Calculated properties

hybrid DFT (HSE06) run on KAuSi₂ [P4/mmm, tetragonal] finished: average electron effective mass = 0.41 mₑ
vdW-DF2 run on CaTa₂O₆ [C2/m, monoclinic] finished: average electron effective mass = 1.33 mₑ
hybrid DFT (HSE06) run on SrPbSSe [R3m, rhombohedral] finished: average electron effective mass = 0.25 mₑ
rVV10 run on Sn₃MgO₄ [Amm2, orthorhombic] finished: average electron effective mass = 0.34 mₑ
hybrid DFT (HSE06) run on NbRhSi [F4̄3m, cubic] finished: average electron effective mass = 0.22 mₑ
hybrid DFT (HSE06) run on ordered SnS₀.₂Se₀.₆Te₀.₂ [R3m, rhombohedral] finished: average electron effective mass = 0.18 mₑ
hybrid DFT (HSE06) run on Cd2Mg2STe3 [P3m1] finished: average electron effective mass = 0.18 mₑ
DFT (r2SCAN) run on MgPb2Br5Cl [Cm] finished: average electron effective mass = 0.55 mₑ
hybrid DFT (HSE06) run on Cd2Zn2Se3Te [R3m] finished: average electron effective mass = 0.12 mₑ
r2SCAN+D3(BJ) run on Cs3WO3F3 [R3] (remark: doubtful) finished: average electron effective mass = 3.46 mₑ
mTASK run on CdSbO2I [P21/m] finished: average electron effective mass = 0.47 mₑ
DFT (r2SCAN) run on LiNbF6 [Fm-3m] (remark: doubtful) finished: average electron effective mass = 5.49 mₑ
DFT-PBEsol run on Cs₂CaMnBr₆ [P3̄m1, trigonal] finished: average electron effective mass = 1.79 mₑ
r2SCAN+D3(BJ) run on Ca₂Sb₂O₇ [C2/m, monoclinic] finished: average electron effective mass = 0.49 mₑ
DFT-PBEsol run on KLiRbIrH₆ [F4̄3m, cubic] finished: average electron effective mass = 0.46 mₑ
DFT (r2SCAN) run on rock-salt CsF [Fm-3m], +1.5% biaxial strain in the (001) plane finished: average electron effective mass = 0.42 mₑ
DFT-PBEsol run on ordered Al₀.₆In₀.₄As [Imm2, orthorhombic] finished: average electron effective mass = 0.07 mₑ
r2SCAN+SOC run on Rb₂ThPbS₄ [P2/m, monoclinic] finished: average electron effective mass = 0.87 mₑ
DFT-PBEsol run on NaLaZrO4 [P4/nmm] finished: average electron effective mass = 1.00 mₑ
optPBE-vdW run on Mg₄TaPN₆ [Cm, monoclinic] (remark: doubtful) finished: average electron effective mass = 0.95 mₑ
DFT (r2SCAN) run on Cu₂CdSiSSe₃ [Cm, monoclinic] finished: average electron effective mass = 0.13 mₑ
SG4 run on LaLuSe₃ [Pnma, orthorhombic] (remark: doubtful) finished: average electron effective mass = 0.89 mₑ
hybrid DFT (HSE06) run on MgLi2SnTe4 [I-4] (remark: doubtful) finished: average electron effective mass = 0.46 mₑ
DFT (LDA) run on CsNaLiTaS₄ [I4̄, tetragonal] finished: average electron effective mass = 1.20 mₑ